First-principles data

* hexagonal LaC8 [P6/mmm], (10-11)-oriented surface, 9.5 Å film: r2SCAN+SOC surface energy 1.56 J/m2
* trigonal ZrP2O6F2 [P-3], neutral fluorine self-interstitial (F_i), 33-atom cell, from the pure elements: SevenNet-l3i5+D3(BJ) (machine-learned potential) defect formation energy -0.16 eV
* tetragonal LaAuN [P4/nmm]: r²SCAN lattice constant a 3.672 Å, lattice constant c 8.163 Å, density 10.56 g/cm³, mean distance to the nearest neighbour 2.377 Å, shortest distance between two atoms 2.358 Å
* trigonal TaNbN [P-3m1], neutral nitrogen-site vacancy (VN) (next to 6 Ta), 24-atom cell: HSE density of states within about 0.4 eV of the Fermi level 0.420 states/eV per atom
* orthorhombic Ir12Cu12Al23Ga [Cmm2]: GGA-PBEsol density of states within about 0.4 eV of the Fermi level 0.097 states/eV per atom
* hexagonal Ti3Ni3Ge2Si [P-62m], (10-10)-oriented surface, 21.3 Å film: LDA (remark: doubtful: it includes the strain energy of another functional's geometry) surface energy 2.62 J/m2
* rhombohedral Hf2Nb2TiC5 [R-3m]: LDA (remark: doubtful: it includes the strain energy of another functional's geometry) energy of formation -0.88 eV/atom
* tetragonal Ca2AuGa [P4/mmm]: GGA-PBEsol density of states within about 0.4 eV of the Fermi level 0.562 states/eV per atom
* MgSbSe2Br, slab model of the (110) surface, about 11 Å thick (on the ordered crystal's own axes): LDA electron affinity 4.41 eV
* tetragonal Ti2Pd2Ni2InAl [P-4m2], neutral antisite nickel on the indium sublattice (NiIn), 32-atom cell, from the pure elements: r²SCAN defect formation energy 0.81 eV
* trigonal Ta2NbWC2 [P3m1], (11-20)-oriented surface, 7.7 Å film: vdW-DF3-opt2 density of states within about 0.2 eV of the Fermi level 0.713 states/eV per atom
* Fe2P-type Pt2Ge: PET-OMat-S (machine-learned potential) elastic constant C44 52.00 GPa, Poisson's ratio (Hill average) 0.436, longitudinal speed of sound in a polycrystal 3.619 km/s, transverse speed of sound in a polycrystal 1.218 km/s, elastic Debye temperature 164.0 K
* NpOs2Si2 [I4/mmm], Cu substituting for Os, 1 in 10: LDA density of states within about 0.4 eV of the Fermi level 1.684 states/eV per atom, spin polarisation near the Fermi level 66.22 %, net spin moment of the cell 17.06 μB, largest spin moment on one atom 3.274 μB
* MgAgSb [I-4c2], Ge substituting for Sb, 1 in 8: HSE substitution energy 0.85 eV
* tetragonal W4Ir5Zn [P4/mmm]: GGA-PBEsol bulk modulus 322 GPa
* monoclinic Hf9Se2S16 [C2/m], middle pair: HSE06+D3 calculated widest gap near the Fermi level 1.844 eV, calculated gap between filled and empty levels 1.844 eV, interaction energy of the pair (negative for attraction) -0.009 eV
* rhombohedral CoB2SnO6 [R-3], substitutional antimony on the tin site (SbSn), 1 in 4: r²SCAN substitution energy 2.40 eV
* trigonal PdAuSnBi [P3m1], neutral antisite gold on the palladium sublattice (AuPd), 36-atom cell: r²SCAN density of states within about 0.4 eV of the Fermi level 0.421 states/eV per atom
* Bi2InS4I [C2/m], As substituting for S (next to 1 Bi and 2 In), 1 in 24: GGA-PBEsol substitution energy 2.05 eV
* rhombohedral SrPdZnGa [R3m], substitutional lanthanum on the strontium site (LaSr), 1 in 8: MACE-MPA-0 (machine-learned potential) substitution energy -0.23 eV
* Ta3S5 [P1], Cl substituting for S (site 10 of 10), 5% Cl: r²SCAN lattice constant a 5.791 Å, lattice constant b 7.163 Å, lattice constant c 7.902 Å, mean distance from the doped site to its 3 nearest neighbours 2.543 Å, change in volume per atom 0.206 %
* cubic UN2 [Fm-3m], substitutional oxygen on the nitrogen site (ON), 1 in 32: r²SCAN (remark: doubtful) net spin moment of the cell 0.999 μB
* Ba3Au2In7 [C2/m], neutral B interstitial, 36-atom cell: r²SCAN density of states within about 0.4 eV of the Fermi level 0.420 states/eV per atom
* triclinic BaAg3Sb2 [P-1], neutral antimony-site vacancy (VSb) (5-fold site), 24-atom cell: r²SCAN density of states within about 0.4 eV of the Fermi level 0.239 states/eV per atom
* monoclinic MnRu7Si4 [Cc], far pair: GGA-PBEsol density of states within about 0.4 eV of the Fermi level 0.778 states/eV per atom, spin polarisation near the Fermi level -1.91 %, net spin moment of the cell 4.977 μB, largest spin moment on one atom 2.431 μB, interaction energy of the pair (negative for attraction) -0.021 eV
* monoclinic RuP [C2/m]: WC density of states within about 0.4 eV of the Fermi level 0.484 states/eV per atom
* LiBaBiI3Cl3 [P1]: SevenNet-l3i5 (machine-learned potential) shear modulus (Hill average) 6.04 GPa, Young's modulus (Hill average) 16.20 GPa, highest zone-centre vibration of the computed cell 245.8 cm⁻¹, Poisson's ratio (Hill average) 0.340, longitudinal speed of sound in a polycrystal 2.432 km/s, transverse speed of sound in a polycrystal 1.198 km/s
* YCo4Sn6 [I-42m], (001) surface, 13.9 Å film: OFR2 work function 4.64 eV
* orthorhombic Tl2PdClBr3 [Amm2], (010)-oriented surface, 20.2 Å film: HISS electron affinity 3.49 eV
* tetragonal Ti4FePd3 [P4/mmm]: GGA-PBEsol elastic constant C33 275.3 GPa, elastic constant C44 56.76 GPa, Poisson's ratio (Hill average) 0.358, longitudinal speed of sound in a polycrystal 5.595 km/s, transverse speed of sound in a polycrystal 2.631 km/s, elastic Debye temperature 362.5 K
* Sr2Pd2In3 [C2/m], (001) surface, 13.9 Å film: r²SCAN density of states within about 0.2 eV of the Fermi level 0.558 states/eV per atom
* rhombohedral Ga2PbBr6 [R3], neutral bromine-site vacancy (VBr) (site 2 of 2), 36-atom cell, from the pure elements: HSE06+D3(BJ) (remark: doubtful: it includes the strain energy of another functional's geometry) defect formation energy 3.09 eV